First-principles data

At the r2SCAN level, PdCuAu2 (space group P4/nmm) shows a theoretical density of 14.99 g/cm^3, an energy above the lowest-energy combination of other phases of 66 meV atom⁻¹, a cohesive energy E_c of 3.74 eV per atom and a DOS at the Fermi level of 0.30 per eV per atom.

According to r2SCAN+rVV10, MgBeI4 (space group I-42m) has a cell volume per atom of 35.6 Å³/atom.

At the r2SCAN+U level, MnV2O7 (space group C2) (element: H) shows a specific capacity Q at full H insertion of 99 mAh/g and a strain ε_max after filling with H of 9.4 %.

At the PBE level, In6Ge2OsO8 (space group Fm-3m) shows a cell volume per atom of 16.0 Å³/atom.